Relaxed structures from a DFT study of an adatom of In on free-standing monolayer GaSe

They can include metastable forms and reference structures, such as a clean host or a free molecule. Learned potentials proposed many of the starting structures, and made any amorphous part.

A slab (Ga72InSe72, charge -2, net moment 1 μB), relaxed in r2SCAN+rVV10:
145
Lattice="22.5035 0 0 -11.2517 19.4886 0 0 0 21" pbc="T T F"
Se 18.754 2.238 6.924
Se 5.555 18.374 6.869
Se 11.225 2.166 7.02
Se 14.99 2.172 6.998
Se 9.347 5.408 7.035
Se 13.107 5.423 7.001
Se 16.865 5.449 6.998
Se 7.48 8.649 7.037
Se -3.744 8.671 7.023
Se 11.236 8.669 7.011
Se 14.997 8.68 6.994
Se -5.614 11.919 7.021
Se -1.864 11.908 7.036
Se 1.875 11.897 7.039
Se 5.615 11.888 7.034
Se 9.364 11.919 7.014
Se 13.14 11.92 6.997
Se 3.742 15.149 7.023
Se 7.472 15.147 6.976
Se -7.474 15.168 7.022
Se -0.002 15.154 7.027
Se 11.277 15.176 7.007
Se -1.887 18.407 7.048
Se 1.857 18.41 7.018
Se 3.704 2.136 7.11
Se 7.463 2.156 7.076
Se 1.84 5.347 7.109
Se -1.874 5.403 7.061
Se 5.592 5.388 7.077
Se 0.003 8.643 7.057
Se 3.729 8.623 7.063
Se -3.743 15.164 7.052
Se -5.645 18.402 7.062
Se 9.31 18.35 7.072
Se -0.061 2.04 7.232
Se -9.458 18.433 7.256
Ga 18.631 0.036 8.107
Ga 16.896 3.255 8.132
Ga 11.254 13.033 8.146
Ga 5.649 16.267 8.139
Ga 3.789 19.469 8.137
Ga 11.254 0 8.188
Ga 5.574 3.222 8.248
Ga 9.356 3.241 8.197
Ga 13.121 3.248 8.156
Ga -0.02 6.477 8.237
Ga 3.709 6.459 8.238
Ga 7.473 6.489 8.204
Ga 11.236 6.503 8.168
Ga 14.99 6.515 8.152
Ga 18.748 6.498 8.18
Ga -1.872 9.741 8.196
Ga 1.869 9.738 8.211
Ga 5.606 9.736 8.2
Ga -5.629 9.75 8.167
Ga 9.361 9.764 8.172
Ga 13.122 9.766 8.155
Ga -7.499 13.009 8.173
Ga -3.742 12.992 8.19
Ga 0.01 12.995 8.193
Ga 3.756 12.996 8.188
Ga 7.491 13.036 8.171
Ga -5.629 16.24 8.219
Ga -1.864 16.239 8.2
Ga 1.881 16.242 8.176
Ga 13.127 16.195 8.223
Ga -3.77 19.469 8.222
Ga 1.807 3.171 8.301
Ga 20.574 3.225 8.258
Ga 9.35 16.201 8.349
Ga -7.509 19.466 8.3
Ga 11.054 19.339 8.543
Ga 18.959 0.139 10.508
Ga 11.31 0.002 10.617
Ga 9.366 3.242 10.627
Ga 13.126 3.247 10.585
Ga 16.873 3.289 10.565
Ga 7.479 6.493 10.635
Ga 11.24 6.502 10.599
Ga 14.984 6.528 10.581
Ga 18.733 6.524 10.613
Ga -1.869 9.749 10.627
Ga -5.632 9.757 10.598
Ga 1.88 9.756 10.642
Ga 5.616 9.752 10.631
Ga 9.365 9.764 10.602
Ga 13.122 9.764 10.584
Ga -7.492 13.003 10.609
Ga -3.733 12.99 10.621
Ga 0.025 13.004 10.626
Ga 3.782 13.02 10.618
Ga 11.255 13.012 10.573
Ga 7.531 13.069 10.601
Ga -9.344 16.226 10.642
Ga -1.839 16.24 10.631
Ga 1.915 16.256 10.605
Ga 5.716 16.301 10.585
Ga 3.895 19.478 10.575
Ga 1.769 3.135 10.728
Ga 5.574 3.222 10.681
Ga 20.565 3.289 10.702
Ga -0.017 6.492 10.669
Ga 3.707 6.463 10.67
Ga -5.609 16.234 10.657
Ga -7.439 19.438 10.725
Ga -3.719 19.467 10.654
Ga 9.412 16.57 10.871
Ga 10.161 19.411 10.868
Se 15.005 2.174 11.712
Se 13.12 5.42 11.742
Se 16.834 5.462 11.742
Se 11.248 8.67 11.747
Se 9.384 11.92 11.749
Se 13.132 11.907 11.745
Se 3.801 15.2 11.739
Se -9.378 18.41 11.658
Se 1.961 18.427 11.741
Se 5.802 18.465 11.72
Se 7.502 2.158 11.798
Se 11.259 2.173 11.769
Se 18.649 2.262 11.809
Se 1.838 5.377 11.829
Se 5.615 5.409 11.812
Se 9.372 5.417 11.774
Se -1.922 5.487 11.822
Se -3.766 8.691 11.77
Se 0.003 8.682 11.8
Se 3.744 8.656 11.799
Se 7.501 8.665 11.777
Se 14.987 8.682 11.75
Se -5.616 11.908 11.763
Se -1.855 11.917 11.78
Se 1.9 11.931 11.784
Se 5.647 11.923 11.764
Se -7.458 15.126 11.813
Se -3.71 15.147 11.785
Se 11.292 15.109 11.786
Se 0.041 15.167 11.781
Se 7.509 15.18 11.803
Se -1.81 18.406 11.788
Se -0.143 2.142 11.866
Se 3.73 2.137 11.87
Se -5.535 18.374 11.861
Se 9.852 18.121 12.933
In 12.168 17.199 14.131

A slab (Ga72InSe72, charge +1), relaxed in HSE06:
145
Lattice="22.6561 0 0 -11.328 19.6207 0 0 0 21" pbc="T T F"
Se -0.012 2.186 6.981
Se 3.786 2.186 6.982
Se 7.559 2.181 7.01
Se 11.33 2.181 7.013
Se 15.101 2.181 7.013
Se 18.872 2.182 7.012
Se -1.894 5.455 7.012
Se 1.887 5.471 6.982
Se 5.668 5.456 7.01
Se 9.443 5.452 7.014
Se 13.215 5.451 7.014
Se 16.988 5.452 7.014
Se -3.779 8.721 7.014
Se -0.003 8.725 7.01
Se 3.777 8.725 7.01
Se 7.553 8.721 7.013
Se 11.328 8.719 7.014
Se 15.102 8.719 7.015
Se -5.665 11.988 7.014
Se -1.889 11.99 7.013
Se 1.887 11.992 7.012
Se 5.663 11.99 7.013
Se 9.439 11.988 7.013
Se 13.215 11.986 7.014
Se -7.551 15.253 7.012
Se -3.773 15.255 7.01
Se 0.001 15.259 7.012
Se 3.774 15.259 7.012
Se 7.548 15.255 7.01
Se 11.326 15.253 7.012
Se -9.441 18.518 6.981
Se -5.646 18.519 6.982
Se -1.883 18.53 7.01
Se 1.887 18.531 7.013
Se 5.657 18.53 7.01
Se 9.42 18.519 6.982
Ga 1.887 3.286 8.093
Ga 5.672 3.275 8.14
Ga 20.76 3.274 8.142
Ga 13.215 16.342 8.142
Ga -7.539 19.611 8.093
Ga 11.313 19.612 8.091
Ga 11.332 0.001 8.166
Ga 15.099 0.001 8.166
Ga 9.45 3.275 8.166
Ga 13.215 3.273 8.168
Ga 16.981 3.275 8.167
Ga -0.003 6.549 8.153
Ga 3.777 6.548 8.153
Ga 7.561 6.546 8.166
Ga 11.331 6.542 8.169
Ga 15.099 6.542 8.169
Ga 18.869 6.546 8.167
Ga -1.892 9.813 8.167
Ga 1.887 9.815 8.163
Ga 5.667 9.813 8.166
Ga 9.442 9.808 8.168
Ga 13.215 9.805 8.169
Ga 16.988 9.808 8.169
Ga -3.776 13.075 8.167
Ga 0 13.08 8.166
Ga 3.775 13.08 8.166
Ga 7.551 13.075 8.166
Ga 11.327 13.068 8.166
Ga 15.104 13.068 8.167
Ga -5.658 16.344 8.153
Ga -1.884 16.348 8.163
Ga 5.659 16.348 8.163
Ga 9.433 16.344 8.152
Ga 1.887 16.35 8.166
Ga -3.769 19.618 8.153
Ga 7.542 19.618 8.152
Ga 1.888 3.318 10.541
Ga -7.511 19.597 10.541
Ga 11.285 19.596 10.539
Ga 7.566 0.001 10.61
Ga 11.332 0.002 10.623
Ga 15.098 0.001 10.623
Ga 18.864 0 10.61
Ga 5.734 3.31 10.602
Ga 9.458 3.278 10.623
Ga 13.215 3.274 10.625
Ga 16.972 3.278 10.624
Ga 20.697 3.311 10.604
Ga 11.332 6.543 10.626
Ga 15.098 6.543 10.626
Ga -0.008 6.553 10.61
Ga 3.784 6.552 10.61
Ga 7.568 6.552 10.623
Ga 18.862 6.553 10.624
Ga -1.893 9.813 10.623
Ga 1.887 9.815 10.62
Ga 5.667 9.813 10.623
Ga 9.443 9.808 10.625
Ga 13.215 9.804 10.626
Ga 16.988 9.808 10.626
Ga -3.776 13.075 10.623
Ga 0 13.08 10.623
Ga 3.775 13.08 10.623
Ga 7.55 13.075 10.623
Ga 11.325 13.059 10.624
Ga 15.106 13.058 10.624
Ga -5.657 16.337 10.61
Ga -1.885 16.348 10.62
Ga 1.887 16.35 10.623
Ga 5.659 16.348 10.619
Ga 9.432 16.337 10.61
Ga 13.216 16.269 10.604
Se 0.01 2.173 11.697
Se 3.766 2.174 11.696
Se -9.441 18.543 11.697
Se 7.56 2.178 11.777
Se 11.33 2.179 11.782
Se 15.1 2.179 11.783
Se 18.87 2.178 11.777
Se 1.888 5.443 11.759
Se -1.892 5.459 11.778
Se 5.666 5.458 11.777
Se 9.442 5.452 11.783
Se 13.215 5.45 11.783
Se 16.987 5.452 11.783
Se -3.778 8.723 11.783
Se 0 8.718 11.775
Se 3.775 8.718 11.774
Se 7.552 8.723 11.782
Se 11.327 8.719 11.783
Se 15.103 8.72 11.784
Se -5.663 11.987 11.783
Se -1.888 11.99 11.78
Se 1.888 11.989 11.778
Se 5.663 11.99 11.779
Se 9.437 11.987 11.783
Se 13.215 11.986 11.783
Se -7.546 15.253 11.778
Se -3.778 15.262 11.775
Se -0.001 15.261 11.778
Se 3.776 15.261 11.778
Se 7.553 15.261 11.774
Se 11.321 15.253 11.777
Se -5.67 18.534 11.759
Se -1.891 18.531 11.774
Se 1.887 18.53 11.779
Se 5.665 18.531 11.774
Se 9.445 18.533 11.759
In 1.884 1.088 14.019

A slab (Ga72InSe72, net moment 1 μB), relaxed in HSE06:
145
Lattice="22.6561 0 0 -11.328 19.6207 0 0 0 21" pbc="T T F"
Se 3.764 2.25 6.905
Se -5.612 18.491 6.908
Se 0.003 2.177 7.038
Se 7.55 2.183 6.979
Se 11.333 2.184 6.994
Se 15.109 2.185 7.012
Se 18.884 2.188 7.018
Se -1.887 5.452 7.02
Se 1.882 5.467 7.006
Se 5.67 5.471 6.991
Se 9.443 5.458 6.994
Se 13.22 5.456 7.006
Se 16.995 5.454 7.018
Se -3.776 8.724 7.021
Se -0.002 8.727 7.013
Se 3.777 8.733 7.004
Se 7.557 8.735 7.001
Se 11.332 8.728 7.012
Se 15.106 8.726 7.018
Se -5.666 11.997 7.021
Se -1.886 11.99 7.013
Se 1.89 11.995 7.011
Se 5.669 11.998 7.012
Se 9.448 12.005 7.015
Se 13.221 11.996 7.019
Se -7.556 15.271 7.038
Se -3.767 15.253 7.007
Se 0.008 15.26 7.004
Se 3.782 15.266 7.012
Se 7.552 15.264 7.001
Se -1.869 18.531 6.991
Se 1.9 18.533 7.001
Se 5.677 18.535 7.014
Se -9.379 18.57 6.998
Se 11.362 15.286 7.054
Se 9.475 18.552 7.056
Ga 11.333 0.003 8.149
Ga 3.905 0.078 8.122
Ga 1.912 3.28 8.147
Ga 5.645 3.267 8.119
Ga 9.433 3.27 8.138
Ga 7.554 6.547 8.149
Ga -5.647 16.372 8.149
Ga 9.439 16.353 8.143
Ga -3.79 19.612 8.12
Ga 0.084 -0.001 8.189
Ga 15.107 0.003 8.16
Ga 18.888 0.011 8.166
Ga -1.884 3.274 8.175
Ga 13.212 3.274 8.155
Ga 16.992 3.275 8.169
Ga -3.773 6.544 8.172
Ga 0.004 6.549 8.167
Ga 3.781 6.547 8.15
Ga 11.326 6.54 8.155
Ga 15.104 6.544 8.166
Ga -5.663 9.817 8.172
Ga -1.885 9.816 8.17
Ga 1.89 9.814 8.163
Ga 5.667 9.813 8.158
Ga 9.441 9.816 8.16
Ga 13.217 9.814 8.169
Ga -7.55 13.089 8.176
Ga -3.769 13.084 8.168
Ga 0.001 13.085 8.163
Ga 3.777 13.084 8.162
Ga 7.555 13.087 8.162
Ga 11.339 13.089 8.166
Ga -9.403 16.43 8.189
Ga -1.882 16.357 8.151
Ga 1.889 16.357 8.158
Ga 5.668 16.355 8.161
Ga 7.518 -0.002 10.577
Ga 11.319 0.002 10.604
Ga 15.083 0.004 10.617
Ga 18.809 0.029 10.622
Ga 5.64 3.242 10.577
Ga -1.888 3.272 10.629
Ga 1.919 3.266 10.608
Ga 9.43 3.268 10.594
Ga 13.205 3.273 10.612
Ga 16.982 3.279 10.626
Ga -3.774 6.543 10.628
Ga 0.005 6.542 10.623
Ga 3.783 6.539 10.607
Ga 7.546 6.535 10.604
Ga 11.322 6.535 10.612
Ga 15.1 6.542 10.622
Ga -5.664 9.816 10.628
Ga -1.885 9.815 10.626
Ga 1.889 9.81 10.619
Ga 5.662 9.805 10.615
Ga 9.43 9.794 10.617
Ga 13.216 9.803 10.626
Ga 11.315 13.012 10.623
Ga -7.554 13.086 10.63
Ga -3.774 13.088 10.623
Ga -0.002 13.086 10.619
Ga 3.77 13.08 10.618
Ga 7.542 13.072 10.62
Ga 9.396 16.328 10.588
Ga -9.421 16.407 10.65
Ga -5.653 16.384 10.609
Ga -1.887 16.362 10.607
Ga 1.88 16.357 10.615
Ga 5.649 16.352 10.619
Ga -11.273 19.615 10.65
Ga -7.596 19.59 10.587
Se 7.541 2.177 11.731
Se 5.665 5.438 11.744
Se 11.309 15.243 11.731
Se -1.897 18.542 11.745
Se 9.411 18.529 11.727
Se 0.012 2.186 11.769
Se 3.783 2.17 11.763
Se 11.317 2.183 11.757
Se 15.093 2.184 11.77
Se 18.871 2.189 11.79
Se 1.896 5.45 11.763
Se 9.435 5.445 11.757
Se -1.886 5.451 11.781
Se 13.211 5.451 11.769
Se 16.989 5.456 11.78
Se -3.775 8.725 11.78
Se 0.003 8.723 11.777
Se 3.777 8.719 11.768
Se 7.546 8.712 11.769
Se 11.323 8.715 11.771
Se 15.104 8.72 11.78
Se -5.665 11.997 11.781
Se -1.887 11.995 11.778
Se 1.886 11.992 11.772
Se 5.659 11.987 11.771
Se 9.421 11.971 11.784
Se 13.217 11.984 11.79
Se -7.544 15.275 11.771
Se -3.773 15.271 11.763
Se -0.003 15.267 11.768
Se 3.768 15.262 11.771
Se 7.538 15.256 11.783
Se -5.662 18.545 11.766
Se 1.876 18.535 11.77
Se 5.634 18.529 11.784
Se -9.579 18.455 12.001
In 11.069 17.304 14.095

A slab (Ga72InSe72, net moment 1 μB), relaxed in HSE06:
145
Lattice="22.6561 0 0 -11.328 19.6207 0 0 0 21" pbc="T T F"
Se -7.511 15.227 6.921
Se -9.45 18.588 6.893
Se -0.002 2.191 6.992
Se 3.784 2.194 6.979
Se 7.556 2.187 6.985
Se 11.331 2.188 6.994
Se 15.104 2.188 7.002
Se 18.88 2.184 7.007
Se -1.888 5.454 7.003
Se 1.891 5.457 6.995
Se 5.67 5.462 6.993
Se 9.445 5.459 7.002
Se 13.218 5.46 7.007
Se 16.992 5.456 7.01
Se -3.773 8.719 7.005
Se 0.003 8.721 7.002
Se 3.782 8.724 7.002
Se 7.561 8.732 7.009
Se 11.334 8.729 7.011
Se 15.102 8.728 7.015
Se -5.659 11.985 7.006
Se -1.882 11.987 6.997
Se 1.893 11.991 7
Se 5.67 11.991 7.003
Se 9.461 12.008 7.023
Se 13.21 12.002 7.039
Se -3.76 15.259 6.986
Se 0.008 15.26 6.988
Se 3.778 15.259 6.988
Se 7.559 15.262 7.016
Se 11.389 15.277 6.99
Se -5.661 18.53 6.969
Se -1.884 18.534 6.983
Se 1.89 18.535 6.995
Se 5.663 18.546 6.984
Se 9.439 18.542 6.991
Ga 0.023 0.003 8.121
Ga 7.548 0.001 8.129
Ga 11.323 0.005 8.142
Ga 15.101 0.007 8.148
Ga 18.878 0.001 8.147
Ga 1.897 3.272 8.139
Ga 5.667 3.275 8.14
Ga 9.439 3.273 8.146
Ga 3.781 6.541 8.15
Ga -3.77 13.085 8.147
Ga 0.002 13.084 8.148
Ga 3.779 13.083 8.148
Ga -5.675 16.346 8.12
Ga 9.491 16.349 8.096
Ga -9.328 16.419 8.114
Ga -1.883 16.353 8.14
Ga 1.889 16.352 8.144
Ga 5.655 16.368 8.132
Ga -7.567 19.611 8.107
Ga -1.883 3.276 8.153
Ga 13.214 3.277 8.154
Ga 16.991 3.276 8.158
Ga -3.772 6.544 8.16
Ga 0.004 6.541 8.153
Ga 7.555 6.546 8.153
Ga 11.329 6.547 8.161
Ga 15.104 6.548 8.164
Ga -5.657 9.813 8.162
Ga -1.885 9.811 8.155
Ga 1.892 9.81 8.153
Ga 5.668 9.81 8.157
Ga 9.45 9.82 8.166
Ga 13.217 9.817 8.174
Ga -7.541 13.1 8.153
Ga 7.559 13.075 8.15
Ga 11.343 13.129 8.189
Ga 9.471 16.343 10.543
Ga 7.549 0 10.585
Ga 11.317 0.005 10.598
Ga 15.086 0.007 10.605
Ga 18.85 0.005 10.605
Ga -1.882 3.266 10.608
Ga 1.9 3.263 10.595
Ga 5.661 3.264 10.596
Ga 9.437 3.27 10.602
Ga 13.21 3.275 10.61
Ga 16.988 3.274 10.614
Ga -3.771 6.54 10.616
Ga 0.005 6.535 10.61
Ga 3.778 6.533 10.607
Ga 7.547 6.533 10.609
Ga 11.327 6.543 10.617
Ga 15.104 6.547 10.62
Ga -5.659 9.813 10.617
Ga -1.886 9.811 10.611
Ga 1.887 9.807 10.609
Ga 5.659 9.798 10.614
Ga 9.434 9.799 10.624
Ga 13.214 9.818 10.628
Ga 7.553 13.019 10.607
Ga -7.54 13.103 10.612
Ga -3.77 13.089 10.603
Ga -0.002 13.084 10.605
Ga 3.768 13.08 10.604
Ga 13.235 16.298 10.573
Ga -5.677 16.35 10.576
Ga -1.888 16.351 10.596
Ga 1.871 16.351 10.6
Ga 5.594 16.38 10.586
Ga -11.279 19.613 10.586
Ga -7.566 19.587 10.562
Ga 11.317 13.096 10.654
Se 0.01 2.167 11.748
Se 3.78 2.16 11.734
Se 7.552 2.176 11.748
Se -3.771 15.27 11.742
Se 7.535 15.27 11.68
Se -9.428 18.503 11.739
Se -5.667 18.531 11.726
Se -1.894 18.534 11.747
Se 9.436 18.516 11.731
Se 11.323 2.181 11.758
Se 15.099 2.182 11.764
Se 18.879 2.175 11.764
Se -1.882 5.443 11.766
Se 1.892 5.44 11.758
Se 5.662 5.441 11.76
Se 9.438 5.448 11.762
Se 13.215 5.452 11.769
Se 16.994 5.451 11.77
Se -3.77 8.719 11.77
Se 0.002 8.716 11.763
Se 3.773 8.713 11.765
Se 7.543 8.709 11.77
Se 11.326 8.72 11.779
Se 15.106 8.726 11.776
Se -5.654 11.994 11.761
Se -1.885 11.993 11.76
Se 1.887 11.991 11.759
Se 5.652 11.986 11.769
Se 9.431 11.975 11.793
Se 13.222 12.008 11.772
Se -7.518 15.267 11.774
Se -0.004 15.263 11.759
Se 3.755 15.261 11.762
Se 1.876 18.532 11.754
Se 5.647 18.536 11.771
Se 11.227 15.258 11.878
In 9.2 16.083 14.107

A slab (Ga72InSe72, charge -1), relaxed in HSE06:
145
Lattice="22.6561 0 0 -11.328 19.6207 0 0 0 21" pbc="T T F"
Se 7.629 2.136 6.87
Se 5.675 5.568 6.879
Se 11.343 2.18 7.025
Se 13.246 5.447 7.022
Se 9.458 5.459 6.985
Se 3.775 8.741 7.044
Se 11.353 8.731 6.999
Se 15.135 8.711 7.046
Se 7.573 8.783 6.98
Se 5.658 12.023 7.02
Se 9.453 12.027 7.001
Se 13.234 11.995 7.037
Se 3.759 15.272 7.045
Se 7.547 15.282 7.041
Se 11.334 15.287 7.039
Se -1.906 18.52 7.048
Se 1.876 18.531 7.043
Se 9.431 18.537 7.048
Se 3.853 2.183 7.054
Se 15.113 2.18 7.054
Se 18.9 2.173 7.086
Se -1.847 5.416 7.12
Se 17.03 5.437 7.08
Se -3.746 8.693 7.085
Se 0.024 8.674 7.103
Se -5.647 11.976 7.067
Se -1.88 11.965 7.08
Se 1.876 11.992 7.057
Se -7.545 15.258 7.062
Se -3.787 15.254 7.074
Se -0.019 15.259 7.063
Se 5.659 18.54 7.066
Se 0.065 2.201 7.228
Se 1.943 5.378 7.165
Se -5.727 18.549 7.174
Se -9.387 18.575 7.202
Ga 9.409 3.26 8.13
Ga 5.833 3.374 8.056
Ga 11.34 6.542 8.146
Ga 7.551 6.576 8.098
Ga 9.462 9.839 8.141
Ga 7.545 0.045 8.185
Ga 11.309 0.005 8.186
Ga 15.087 0.002 8.205
Ga 13.212 3.27 8.188
Ga 17.002 3.252 8.226
Ga -3.733 6.513 8.249
Ga 3.834 6.547 8.212
Ga 15.124 6.528 8.198
Ga -5.639 9.792 8.216
Ga -1.858 9.78 8.239
Ga 1.902 9.811 8.22
Ga 5.675 9.834 8.161
Ga 13.233 9.805 8.175
Ga -7.54 13.078 8.207
Ga -3.766 13.071 8.223
Ga -0.002 13.082 8.218
Ga 3.768 13.089 8.193
Ga 7.557 13.093 8.169
Ga 11.337 13.097 8.172
Ga -9.431 16.345 8.223
Ga -5.671 16.343 8.246
Ga -1.904 16.358 8.219
Ga 1.871 16.358 8.203
Ga 5.651 16.355 8.198
Ga 9.44 16.365 8.201
Ga 7.556 19.618 8.231
Ga 20.775 3.247 8.308
Ga 0.063 6.484 8.271
Ga 11.304 19.603 8.26
Ga 3.799 0.143 8.399
Ga 2.033 3.201 8.445
Ga 5.482 3.532 10.467
Ga 11.278 0.018 10.641
Ga 7.476 0.074 10.645
Ga 9.287 3.269 10.591
Ga 13.152 3.271 10.642
Ga 11.332 6.536 10.599
Ga 7.582 6.611 10.556
Ga 9.462 9.838 10.595
Ga 13.226 9.794 10.63
Ga 5.69 9.854 10.618
Ga 3.765 13.091 10.649
Ga 7.552 13.088 10.625
Ga 11.319 13.061 10.627
Ga 15.059 0.002 10.66
Ga 16.95 3.247 10.683
Ga 2.973 3.353 10.741
Ga 0.102 6.434 10.723
Ga -3.73 6.508 10.706
Ga 15.113 6.525 10.654
Ga 3.864 6.625 10.683
Ga -5.642 9.786 10.671
Ga -1.848 9.768 10.696
Ga 1.902 9.82 10.675
Ga -3.764 13.063 10.68
Ga -0.009 13.092 10.674
Ga 15.112 13.059 10.664
Ga 13.175 16.236 10.668
Ga -5.68 16.326 10.695
Ga 5.635 16.348 10.653
Ga 9.415 16.342 10.661
Ga -1.924 16.378 10.675
Ga 1.858 16.365 10.659
Ga 7.519 19.606 10.695
Ga 11.239 19.609 10.692
Ga 20.708 3.21 10.763
Ga 3.704 0.065 10.909
Se -0.007 2.166 11.721
Se 7.335 2.274 11.717
Se 9.432 5.466 11.716
Se 7.595 8.778 11.746
Se 11.227 2.208 11.758
Se 15.031 2.18 11.812
Se 2.063 5.44 11.848
Se 16.992 5.437 11.823
Se 13.203 5.454 11.786
Se 5.784 5.6 11.802
Se -3.759 8.701 11.84
Se 0.048 8.674 11.833
Se 11.328 8.716 11.759
Se 15.107 8.708 11.802
Se 3.823 8.811 11.817
Se -5.658 11.967 11.821
Se -1.874 11.968 11.829
Se 1.883 12.011 11.818
Se 5.672 12.021 11.786
Se 9.439 11.991 11.777
Se 13.208 11.969 11.787
Se -7.567 15.216 11.845
Se -3.778 15.239 11.837
Se 7.525 15.249 11.796
Se 11.278 15.2 11.821
Se -0.026 15.28 11.818
Se 3.747 15.267 11.806
Se -9.541 18.394 11.804
Se -5.654 18.492 11.838
Se 1.838 18.545 11.806
Se 5.611 18.518 11.814
Se -1.945 18.577 11.794
Se 18.785 2.146 11.88
Se -1.853 5.419 11.876
Se 9.375 18.482 11.863
Se 3.397 1.786 12.589
In 1.105 0.929 14.13

A slab (Ga72InSe72, charge +1), relaxed in rev-vdW-DF2:
145
Lattice="22.7553 0 0 -11.3777 19.7067 0 0 0 21" pbc="T T F"
Se 0.004 2.201 7
Se 3.796 2.194 7.006
Se 7.587 2.191 7.006
Se 11.376 2.191 7.005
Se 15.166 2.194 7.005
Se 18.959 2.201 6.998
Se -1.896 5.478 7.005
Se 1.898 5.477 7.007
Se 5.689 5.474 7.006
Se 9.481 5.473 7.006
Se 13.274 5.474 7.006
Se 17.065 5.477 7.006
Se -3.792 8.759 7.007
Se 0 8.759 7.007
Se 3.791 8.757 7.007
Se 7.584 8.754 7.006
Se 11.379 8.753 7.004
Se 15.172 8.757 7.006
Se -5.685 12.041 7.004
Se -1.896 12.043 7.007
Se 1.893 12.041 7.006
Se 5.681 12.034 6.999
Se 9.481 12.03 6.987
Se 13.281 12.034 6.999
Se -7.573 15.326 6.999
Se -3.79 15.328 7.006
Se -0.003 15.328 7.006
Se 3.781 15.326 6.998
Se 7.558 15.312 6.955
Se 11.405 15.312 6.954
Se -9.47 18.619 6.987
Se -5.684 18.614 7.005
Se -1.897 18.613 7.006
Se 1.891 18.614 7.005
Se 5.677 18.619 6.986
Se 9.481 18.643 6.955
Ga 9.482 16.422 8.031
Ga 0.01 0.008 8.146
Ga 18.953 0.009 8.145
Ga 7.583 13.126 8.146
Ga 11.379 13.126 8.146
Ga -9.47 16.427 8.146
Ga 5.677 16.427 8.146
Ga 3.805 0.008 8.18
Ga 7.591 0.005 8.187
Ga 11.372 0.005 8.186
Ga 15.157 0.008 8.179
Ga -1.896 3.293 8.178
Ga 1.905 3.292 8.185
Ga 5.696 3.288 8.187
Ga 9.481 3.285 8.187
Ga 13.267 3.288 8.186
Ga 17.058 3.292 8.184
Ga -3.794 6.572 8.187
Ga 0.001 6.572 8.187
Ga 3.795 6.568 8.188
Ga 7.586 6.562 8.187
Ga 11.377 6.562 8.186
Ga 15.168 6.568 8.187
Ga 5.687 9.843 8.185
Ga 9.482 9.839 8.18
Ga 13.276 9.842 8.184
Ga -5.687 9.852 8.186
Ga -1.896 9.854 8.188
Ga 1.895 9.851 8.187
Ga -7.578 13.134 8.177
Ga -3.79 13.138 8.186
Ga -0.003 13.138 8.187
Ga 3.786 13.134 8.178
Ga -5.678 16.426 8.184
Ga -1.896 16.425 8.188
Ga 1.886 16.426 8.184
Ga 9.483 16.422 10.469
Ga 0.059 0.031 10.608
Ga 3.822 0.017 10.64
Ga 7.593 0.006 10.645
Ga 11.369 0.006 10.645
Ga 15.14 0.018 10.639
Ga 18.904 0.031 10.607
Ga -1.896 3.292 10.635
Ga 1.908 3.295 10.644
Ga 5.698 3.289 10.646
Ga 9.481 3.285 10.646
Ga 13.265 3.289 10.645
Ga 17.054 3.295 10.643
Ga -3.794 6.571 10.645
Ga 0.001 6.571 10.646
Ga 3.795 6.568 10.647
Ga 7.586 6.56 10.646
Ga 11.377 6.56 10.645
Ga 15.167 6.568 10.646
Ga 5.686 9.839 10.644
Ga 9.482 9.82 10.64
Ga 13.276 9.839 10.642
Ga -5.688 9.852 10.645
Ga -1.896 9.854 10.646
Ga 1.895 9.852 10.646
Ga -7.579 13.135 10.635
Ga -3.791 13.138 10.645
Ga -0.002 13.138 10.645
Ga 3.787 13.135 10.636
Ga 7.587 13.072 10.608
Ga 11.375 13.073 10.607
Ga -5.675 16.428 10.643
Ga -1.896 16.426 10.646
Ga 1.882 16.428 10.643
Ga -9.427 16.457 10.608
Ga 5.634 16.457 10.607
Se 7.605 15.339 11.721
Se 11.359 15.338 11.723
Se 9.481 18.59 11.721
Se 0 2.186 11.818
Se 3.797 2.194 11.828
Se 7.587 2.191 11.829
Se 11.376 2.191 11.829
Se 15.166 2.195 11.827
Se 18.962 2.186 11.817
Se -1.897 5.47 11.825
Se 1.896 5.475 11.829
Se 5.689 5.474 11.83
Se 9.481 5.473 11.829
Se 13.273 5.474 11.829
Se 17.066 5.475 11.828
Se -3.793 8.759 11.827
Se 0 8.759 11.828
Se 3.792 8.759 11.829
Se 7.584 8.753 11.827
Se 11.379 8.753 11.828
Se 15.171 8.759 11.828
Se -5.692 12.045 11.825
Se -1.896 12.044 11.827
Se 1.9 12.046 11.824
Se 5.692 12.045 11.819
Se 9.482 12.03 11.818
Se 13.27 12.045 11.816
Se -7.588 15.33 11.817
Se -3.792 15.327 11.828
Se 0 15.328 11.828
Se 3.796 15.33 11.818
Se -9.47 18.619 11.818
Se -5.683 18.614 11.827
Se -1.896 18.613 11.83
Se 1.89 18.614 11.827
Se 5.677 18.619 11.817
In 9.481 16.43 14.046
